Computed values

PBEsol run on SnPbGe2 (P-4m2), -0.5% biaxial strain in the (110) plane finished: theoretical energy gap = 0.0 eV
GW (G₀W₀@PBEsol) run on rock-salt PbSe (Fm-3m), [110] axis strained uniaxially by +2% finished: theoretical energy gap = 0.6 eV; vs expt.: unstrained PbSe (cubic, Fm-3m): band gap 0.27 eV (300 K)
rSCAN run on ordered Sn₀.₁₂₅Si₀.₈₇₅ (Cm) finished: theoretical energy gap = 0.3 eV
PW91 run on SnPS3 (P21/c) finished: theoretical energy gap = 1.8 eV
PBEsol run on In₂SiGeO₇ (Cm), [001] axis strained uniaxially by -1.6% finished: theoretical energy gap = 2.5 eV
HSE06@PBE run on Ge₃HfF₁₀ (Pmmm) finished: theoretical energy gap = 4.3 eV
HSE06@PBE run on AlBiO3 (R-3), +2.4% biaxial strain in the (0001) plane, other dimensions held finished: theoretical energy gap = 4.1 eV
PBEsol run on Zn₅Pd₅EuK (Cmm2) finished: theoretical energy gap = 0.0 eV
WC run on RuSr₂O₂S₂ (I4/mmm), (110) in-plane biaxial strain of +1.5%, no out-of-plane cell relaxation finished: theoretical energy gap = 0.0 eV
GFN1-xTB (tight binding) run on SnSi3CGe3 (Pmm2), -3.6% biaxial strain in the (001) plane finished: theoretical energy gap = 0.0 eV
PBE run on ordered Si₀.₅Ge₀.₅ (Imm2) finished: theoretical energy gap = 0.0 eV; vs expt.: Si0.5Ge0.5 (alloy, amorphous): optical gap 1.45 eV (film, hydrogenated a-Si,Ge:H, about 50 at.% Ge, glow discharge, Tauc plot)
HSE06@PBE run on Ga2AlPAs2 (Pm), -2% biaxial strain in the (001) plane finished: theoretical energy gap = 1.7 eV
r²SCANh run on Pb2ZrTiSe6 (Cm) finished: theoretical energy gap = 1.0 eV
PBE+D3(BJ) run on Ag2CO3 (P63/mmc) finished: theoretical energy gap = 0.7 eV; vs expt.: Ag2CO3 (monoclinic, P21/m): band gap 2.5 eV
PBEsol0 run on antifluorite K₂Se, fixed K₂S cell finished: theoretical energy gap = 3.8 eV
PBE0 run on ordered Sc₀.₆₂₅Al₀.₃₇₅N (R-3m), P = 12 GPa finished: theoretical energy gap = 2.1 eV